## reaction Ru(acac)2(CO)2* → Ru(CH3C(O)CHC(CH2)O)(acac)(CO)2* + H* on Ru(0001) precovered with 23.9 B per nm², 1.59 nm² cell, acac: acetylacetonate
harmonic transition-state theory on optB88-vdW//rev-vdW-DF2 results
remark: the same calculation in rev-vdW-DF2 missed its lab check on clean surfaces' barriers; the surface itself rearranges; the search may have missed a lower arrangement of the layer; may be too fast, as any rise to the separated fragments isn't counted
log10 of the forward rate constant in s⁻¹ at 200 °C: -0.3
log10 of the forward rate constant in s⁻¹ at 300 °C: 1.9
log10 of the forward rate constant in s⁻¹ at 400 °C: 3.5
log10 of the reactive sticking probability at 300 °C: -1.4

## reaction Ir(EtCp)(cod)* → Ir(cyclo[C(CHCH3)CHCHCHCH])(cod)* + H* on Ir(211) precovered with 1.1 (EtCp) per nm², 1.82 nm² cell, cod: 1,5-cyclooctadiene
harmonic transition-state theory on rev-vdW-DF2 results
remark: this method missed its lab check on clean surfaces' barriers; the layer rearranges into a higher form than its reference, and a lower one may exist; an adsorbate's ring lies on the surface, and has nearly left its metal; the search may have missed a lower arrangement of the layer; may be too fast, as any rise to the separated fragments isn't counted
log10 of the forward rate constant in s⁻¹ at 200 °C: 6.2
log10 of the forward rate constant in s⁻¹ at 300 °C: 7.4
log10 of the forward rate constant in s⁻¹ at 400 °C: 8.3

## reaction Rh(MeCp)(chd)* → Rh(chd)* + (MeCp)* on Rh(111) precovered with 10.2 H per nm², 1.57 nm² cell, chd: 1,3-cyclohexadiene
harmonic transition-state theory on r2SCAN+rVV10//rev-vdW-DF2 results
remark: the same calculation in rev-vdW-DF2 missed its lab check on clean surfaces' barriers; the path may rise further; only an estimate, as no saddle converged; the slab's lower magnetic state isn't used; may be too fast, as any rise to the separated fragments isn't counted
log10 of the forward rate constant in s⁻¹ at 200 °C: 6.8
log10 of the forward rate constant in s⁻¹ at 300 °C: 7.7
log10 of the forward rate constant in s⁻¹ at 400 °C: 8.2

## Langmuir–Hinshelwood step MoF6* + BH2* → MoF5* + BH2F* on Mo(111)
harmonic transition-state theory on rev-vdW-DF2 results
remark: this method missed its lab check on barriers; the path may rise further; only an estimate, as no saddle converged
log₁₀(k1/s⁻¹), forward step, per site with θ = 1 for each adsorbed reactant, T = 200 °C: 8.3
log₁₀(k1/s⁻¹), forward step, per site with θ = 1 for each adsorbed reactant, T = 300 °C: 8.8
log₁₀(k1/s⁻¹), forward step, per site with θ = 1 for each adsorbed reactant, T = 400 °C: 9.2
log10 of the backward rate constant in site⁻¹ s⁻¹ at 300 °C and unit coverages: -3.4